Computed values

Formula; Symmetry; Case; Functional; Remark; Result
monoclinic zirconia; -; (Si_Zr–Ca_Zr) defect complex, charge -2, atom: O with 1 Si at 1.62 Å, 1 Zr at 2.02 Å and 1 Ca at 2.32 Å, 1.6 Å from the defect; PBEsol ΔSCF on r²SCAN geometries; such values missed their lab check; "core-level O 1s binding-energy shift (relative to the same site in the perfect crystal) 0.26 eV; core-level O 1s binding-energy shift (relative to the mean over O's sites in the perfect crystal) 0.04 eV"
rutile tin dioxide; P42/mnm; N_O defect, overall spin moment 1 μB when the defect charge is +4, 2 μB when it is +3, metastable arrangement when it is +3; r2SCAN; "it has rearranged away from the named sites; the same atoms are lower as another defect; one charge is never the lowest (negative U)"; "mass-weighted displacement ΔQ between the charge states (+4/+3) 2.22 amu^½ Å; largest displacement of an atom between the charge states (+4/+3) 0.12 Å"